cubic RuTeSe (P213), temperature: 300, carriers: electrons, doping: 19
functional: strained cells' stresses (r2SCAN+rVV10)
longitudinal modulus C_L as entered in AMSET: 260 GPa